First-principles data

monoclinic zirconia (space group P21/c), point defect As_Zr, charge state -1, free-carrier scattering neglected, defect concentration 1 × 10²⁰ cm⁻³, T = 300 K, RTA | r²SCAN + T-matrix and Boltzmann transport (remark: this method missed its lab check on dopants that give free carriers; the defect's scattering is probably a little low; the host's anharmonic force constants fit less well than usual) | phonon frequency (below which 50% of the heat is carried): 2.7 THz | phonon mean free path (below which 50% of the heat is carried): 27 nm
boron nitride (space group P63mc), intrinsic I_2 fault on the (0001) plane, periodic images 50 Å apart | HSE06 on r²SCAN geometries (remark: a shift away from the gap comes only from the repetition) | calculated band gap narrowing: -0.047 eV | valence band edge relative to the perfect crystal's: -0.001 eV | conduction band edge relative to the perfect crystal's: 0.046 eV
gaseous GeCl2(NMe2)⁻, singlet, anion of: dichloro(dimethylamido)germanium | ωB97X-D3(BJ) | zero-point energy: 2.289 eV
amorphous Si3N4 with 4.3 NH2 and 4.3 NH per nm², reaction N-H* + Ru(EtCp)(dmpd) → N-Ru(dmpd)* + EtCpH (Ru(EtCp)(dmpd) = (2,4-dimethylpentadienyl)(ethylcyclopentadienyl)ruthenium) at a full inhibitor layer of butanal (bound by butanal → C4H8O*; 0.9 per nm²), 1.16 nm² cell, gas at 10 Pa | transition-state theory on rev-vdW-DF2//r²SCAN+rVV10 (remark: not checked against measurements; crowded by its periodic images; its edge-sharing tetrahedra may be unusually reactive; one patch of a glass that a learned potential made; the product can fall back, so it assumes a further step that takes 1 s; the slab has a lower form; with estimated vibrations) | log10 of the net rate per site in s⁻¹, ignoring competing reactions (150 °C): -21.3 | log10 of the net rate per site in s⁻¹, ignoring competing reactions (250 °C): -17.7 | log10 of the net rate per site in s⁻¹, ignoring competing reactions (350 °C): -14.9
sixth transition state in the aqueous cleavage of the Si-N bond of Si(NH2)3-NHSi(OH)3 (a cluster model of silicon nitride) by acid hydrolysis with H3O⁺, 3 further explicit waters, etchant at 1 mol/L, associative path; at this point: Si-N breaks | B3LYP-D4/C-PCM | Si-N distance (bond to the leaving group): 2.652 Å | magnitude of the imaginary frequency: 101 cm-1
the gas-phase dissociative ionization e⁻ + MeSH → SMe + H⁺ + 2 e⁻, parent molecule: methanethiol | CCSD(T)//ωB97X-D3(BJ) (remark: not checked against measurements) | thermochemical threshold energy at 0 K: 17.26 eV
KGa (space group Pnma), relaxed using the r2SCAN functional, b the shortest axis and a the longest | HSE06 (remark: this method found a gap on its coarse mesh, which may be false) | ballistic conductance per area (across the (111) plane): 0.213 ×10¹⁵ S/m²
amorphous In-Ga-Zn oxide (In:Ga:Zn = 3:1:1), In atom (bonded to 6 O; 2.83 Å from the defect) at interstitial H (charge +1; as a hydroxyl; nearest metals In at 2.4 Å, In at 2.8 Å, Zn at 2.8 Å, In at 2.8 Å and In at 2.9 Å) | LAK on r²SCAN geometries (remark: such values missed their lab check, which had only other elements; a learned potential made the glass) | quadrupole coupling C_Q of ¹¹⁵In: 170 MHz